DFT results

The reaction MoO2Cl2 → MoO2Cl* + Cl* on (2×1)-O/W(110) with 1/2 ML of O at 3-fold sites (10 Pa gas pressure, 1.13 nm² cell) was studied in transition-state theory on rev-vdW-DF2//r2SCAN+rVV10 (remark: this method missed its lab check on sticking probabilities; a bond of the adsorbed molecule is much longer than in the gas; a lower path may exist; a structure isn't fully relaxed; other bonds change too; the product can fall back, so it assumes a further step that takes 1 s), where its log10 of the site-normalised net rate (s⁻¹) at 150 °C, parallel reactions not considered equals 4.1, its log10 of the site-normalised net rate (s⁻¹) at 250 °C, parallel reactions not considered equals 3.8, its log10 of the site-normalised net rate (s⁻¹) at 350 °C, parallel reactions not considered equals 3.3 and its log10 of the site-normalised net rate (s⁻¹) at 450 °C, parallel reactions not considered equals 2.2.
Within transition-state theory on rev-vdW-DF2//r2SCAN+rVV10, the reaction [C6H6N]* + Si2Cl6 → Cl* + [C6H6N]Si(SiCl3)Cl2 at a full inhibitor layer of aniline (bound by aniline → C6H6N* + ½ H2; 5.4 per nm²) on Cu(111) (clean surface) (10 Pa gas pressure, 1.48 nm² cell) (remark: not checked against measurements; a higher saddle may lie on the way; a surface atom is drawn up, over an unknown barrier; an inhibitor lifts off the surface, over an unknown barrier; an unconfirmed saddle; with estimated vibrations) is found to have a log10 of the site-normalised net rate (s⁻¹) at 250 °C, parallel reactions not considered of -12.7, a log10 of the site-normalised net rate (s⁻¹) at 400 °C, parallel reactions not considered of -9.9 and a log10 of the site-normalised net rate (s⁻¹) at 550 °C, parallel reactions not considered of -8.1.
Within transition-state theory on HSE06-D3(BJ)//r2SCAN+rVV10, the reaction N-H* + HfCp(NMe2)3 → N-Hf(C5H5)(NMe2)2* + HNMe2 (HfCp(NMe2)3 = (cyclopentadienyl)tris(dimethylamido)hafnium) on amorphous Si3N4 with surface densities of 4.3 NH2 and 4.3 NH per nm² (10 Pa gas pressure, 1.16 nm² cell) (remark: r2SCAN+rVV10 missed its lab check on sticking probabilities; a lower, reacted state exists; its edge-sharing tetrahedra may be unusually reactive; one patch of a glass that a learned potential made; the slab has a lower form) is found to have a log10 of the site-normalised net rate (s⁻¹) at 150 °C, parallel reactions not considered of 2.8, a log10 of the site-normalised net rate (s⁻¹) at 250 °C, parallel reactions not considered of 1.5, a log10 of the site-normalised net rate (s⁻¹) at 350 °C, parallel reactions not considered of 0.6 and a log10 of the site-normalised net rate (s⁻¹) at 450 °C, parallel reactions not considered of -0.1.
Within transition-state theory on r2SCAN+rVV10, the reaction Co(CO)3(NO) → Co(CO)3(NO)* (between the inhibitors) at a full inhibitor layer of (dimethylamino)trimethylsilane (bound by SiMe3(NMe2) → SiC5H14N* + ½ H2; 1.9 per nm²) on Ru(0001) (clean surface) (10 Pa gas pressure, 1.57 nm² cell) (remark: not checked against measurements; from a constrained structure, not a true saddle; the inhibitors move aside, over an unknown barrier; the top may be a constrained point on the way into the layer; with estimated vibrations) is found to have a log10 of the site-normalised net rate (s⁻¹) at 150 °C, parallel reactions not considered of -5.3, a log10 of the site-normalised net rate (s⁻¹) at 250 °C, parallel reactions not considered of -4.4 and a log10 of the site-normalised net rate (s⁻¹) at 350 °C, parallel reactions not considered of -3.8.
Within transition-state theory on rev-vdW-DF2//r2SCAN+rVV10, the reaction Ru(PhEt)(Et-chd) → Ru(PhEt)* + Et-chd (Ru(PhEt)(Et-chd) = (1-ethyl-1,4-cyclohexadiene)(ethylbenzene)ruthenium) on bare amorphous HfO2 (1.19 nm² cell, gas at 10 Pa) (remark: this method missed its lab check on sticking probabilities; a lower path may exist; crowded by its periodic images; one patch of a glass that a learned potential made) is found to have a log10 of the site-normalised net rate (s⁻¹) at 150 °C, parallel reactions not considered of -4.2, a log10 of the site-normalised net rate (s⁻¹) at 250 °C, parallel reactions not considered of -2.4, a log10 of the site-normalised net rate (s⁻¹) at 350 °C, parallel reactions not considered of -1.9 and a log10 of the site-normalised net rate (s⁻¹) at 450 °C, parallel reactions not considered of -1.6.
The reaction Mo(CO)6 → Mo(CO)6* (between the inhibitors) at a full inhibitor layer of 2,2,6,6-tetramethyl-3,5-heptanedione (enol) (bound by Hthd → C11H19O2* + ½ H2; 1.3 per nm²) on Mo(110) (clean surface) (10 Pa gas pressure, 1.54 nm² cell) was studied in transition-state theory on r2SCAN+rVV10 (remark: not checked against measurements; from a constrained structure, not a true saddle; the top may be a constrained point on the way into the layer; with estimated vibrations), where its log10 of the site-normalised net rate (s⁻¹) at 150 °C, parallel reactions not considered equals 2.7, its log10 of the site-normalised net rate (s⁻¹) at 250 °C, parallel reactions not considered equals 1.6 and its log10 of the site-normalised net rate (s⁻¹) at 350 °C, parallel reactions not considered equals 0.9.
The reaction O-H* + Ru(tmm)(CO)3 → O-Ru(CO)3(tmm·H)* (Ru(tmm)(CO)3 = tricarbonyl(trimethylenemethane)ruthenium) on hydroxylated SiO2(101) in the α-cristobalite phase with 4.9 single (Q³) silanol sites per nm² (10 Pa gas pressure, 1.63 nm² cell) was studied in transition-state theory on rev-vdW-DF2//r2SCAN+rVV10 (remark: this method missed its lab check on sticking probabilities; the product can fall back, so it assumes a further step that takes 1 s; the saddle may be that of another motion), where its log10 of the site-normalised net rate (s⁻¹) at 150 °C, parallel reactions not considered equals -9.2, its log10 of the site-normalised net rate (s⁻¹) at 250 °C, parallel reactions not considered equals -9.9, its log10 of the site-normalised net rate (s⁻¹) at 350 °C, parallel reactions not considered equals -10.6 and its log10 of the site-normalised net rate (s⁻¹) at 450 °C, parallel reactions not considered equals -11.0.
The reaction Mo(PhEt)2 → C16H19Mo* + H* (by C-H scission; Mo(PhEt)2 = bis(ethylbenzene)molybdenum) on amorphous MoO3 with 4.1 OH/nm² (model of the native oxide on Mo) (10 Pa gas pressure, 1.46 nm² cell) was studied in transition-state theory on HSE06-D3(BJ)//r2SCAN+rVV10 (remark: r2SCAN+rVV10 missed its lab check on sticking probabilities; a higher saddle may lie on the way; a lower path may exist; one patch of a glass that a learned potential made; the product can fall back, so it assumes a further step that takes 1 s; with estimated vibrations), where its log10 of the site-normalised net rate (s⁻¹) at 150 °C, parallel reactions not considered equals -19.6, its log10 of the site-normalised net rate (s⁻¹) at 250 °C, parallel reactions not considered equals -15.9, its log10 of the site-normalised net rate (s⁻¹) at 350 °C, parallel reactions not considered equals -13.5 and its log10 of the site-normalised net rate (s⁻¹) at 450 °C, parallel reactions not considered equals -11.7.
Within transition-state theory on r2SCAN+rVV10, the reaction Ru(acac)2(CO)2 → C12H13O6Ru* + H* (by C-H scission, with the H going to the surface's N; Ru(acac)2(CO)2 = bis(acetylacetonato)dicarbonylruthenium) at a full inhibitor layer of aniline (bound by aniline → C6H6N* + ½ H2; 4.5 per nm²) on clean (100)-oriented TiN surface (10 Pa gas pressure, 1.78 nm² cell) (remark: not checked against measurements; from a constrained structure, not a true saddle; the final products' energy is unknown; with estimated vibrations) is found to have a log10 of the site-normalised net rate (s⁻¹) at 150 °C, parallel reactions not considered of -45.7, a log10 of the site-normalised net rate (s⁻¹) at 250 °C, parallel reactions not considered of -38.0 and a log10 of the site-normalised net rate (s⁻¹) at 350 °C, parallel reactions not considered of -32.7.
Within transition-state theory on r2SCAN+rVV10, the reaction O-H* + Mo(NMe2)4 → O-Mo(NMe2)3* + HNMe2 (Mo(NMe2)4 = tetrakis(dimethylamido)molybdenum) on Ru(0001) surface covered by disordered RuO2 with 3.8 OH/nm² (Ru native-oxide model) (10 Pa gas pressure, 1.57 nm² cell) (remark: this method missed its lab check on sticking probabilities; a lower path may exist; includes a change of the surface's moments; includes a rearrangement of the surface; one patch of a glass that a learned potential made) is found to have a log10 of the site-normalised net rate (s⁻¹) at 150 °C, parallel reactions not considered of 4.2, a log10 of the site-normalised net rate (s⁻¹) at 250 °C, parallel reactions not considered of 4.1, a log10 of the site-normalised net rate (s⁻¹) at 350 °C, parallel reactions not considered of 4.1 and a log10 of the site-normalised net rate (s⁻¹) at 450 °C, parallel reactions not considered of 4.1.
The reaction Cl* + Hf(NEtMe)4 → NEtMe* + HfCl(NEtMe)3 (Hf(NEtMe)4 = tetrakis(ethylmethylamido)hafnium) on Cl/Si(100)-(2×1) at one Cl per dimer atom (10 Pa gas pressure, 1.18 nm² cell) was studied in transition-state theory on optB88-vdW//r2SCAN+rVV10 (remark: r2SCAN+rVV10 missed its lab check on sticking probabilities; a lower path may exist; an electron probably moves on adsorption; crowded by its periodic images), where its log10 of the site-normalised net rate (s⁻¹) at 150 °C, parallel reactions not considered equals -9.4, its log10 of the site-normalised net rate (s⁻¹) at 250 °C, parallel reactions not considered equals -8.5, its log10 of the site-normalised net rate (s⁻¹) at 350 °C, parallel reactions not considered equals -8.0 and its log10 of the site-normalised net rate (s⁻¹) at 450 °C, parallel reactions not considered equals -7.5.